According to HSE06, Al2NP [P3m1] has a formation energy of -0.77 eV/atom.